DFT results

1. Zn16Se15Br (space group Cm): r²SCANh density 5.14 g/cm³, energy above competing phases 68 meV/atom
2. Ca₅Pb₂SbBr₁₆ (space group P1, no. 1): HSEsol theoretical band gap 1.58 eV